Calculated properties

## monoclinic HfO₂(1̄11) hydroxylated to 2.3 bridged and 2.3 terminal OH groups/nm², Cl atom (bonded to Hf, and to Hf of the surface; accepting an H bond from O; one of 2 alike) of intact adsorbed HfCl4, coverage 0.76 per nm²
r2SCAN+rVV10 results
remark: partly dissociated, with a bond stretched by over 18%; at best metastable, as a reacted form is lower; a bond of the surface opens
Cl–Hf bond length: 2.79 Å
adsorbate–surface Cl–Hf bond length: 2.56 Å
H-to-acceptor distance in the hydrogen bond received from oxygen: 2.30 Å
z − z(top heavy atom of the adsorbate-free surface): 0.6 Å

## nonpolar layered hexagonal AlN in which the layers are held flat and boron substitutes for 8.33% of the cations by filling neighboring basal layers in sequence, stress-free, Al44B4N48 cell
r2SCAN+rVV10 results
remark: not checked against measurements
lattice parameter a: 3.232 Å
unit-cell edge c: 4.217 Å